Q: What does PBE+D3(BJ) give for Mo2V2S7Se in P3m1?
A: The lattice constant a is 3.162 Å, the lattice constant c is 23.88 Å, the density is 4.796 g/cm³ and the mean distance to the nearest neighbour is 2.382 Å.

Task: estimate the DFT-PBEsol result for ZrPtSi2 in Pmc21.
Answer: volume 16.2 Å³/atom